## reaction BiH3(g) + e⁻ → BiH2⁺(g) + H⁻(g) + e⁻
ωB97M-V//ωB97X-D3(BJ) results
remark: not checked against measurements
thermochemical threshold energy at 0 K: 9.88 eV

## gas-phase dissociative ionization e⁻ + CH2=C=CH2 → CH2C≡CH⁺ + H + 2 e⁻, parent molecule: allene
PBE0-D3(BJ)//ωB97X-D3(BJ) results
thermochemical threshold energy at 0 K: 12.54 eV

## reaction Ir(CO)(NO)(g) + e⁻ → Ir(NO)⁻(g) + CO(g)
B2GP-PLYP-D3(BJ)//ωB97X-D3(BJ) results
remark: not checked against measurements
thermochemical threshold energy at 0 K: 1.28 eV

## process AlH2(NiPr2)(g) + e⁻ → AlH2(g) + NiPr2⁺(g, rearranged) + 2e⁻
PBE0-D3(BJ)//ωB97X-D3(BJ) results
remark: not checked against measurements
thermochemical threshold energy at 0 K: 8.93 eV